Computed values

- BiScO$_3$ (001) (P2$_1$/c), slab thickness = 7.5 Å: PBEsol surface energy σ 0.47 J m-2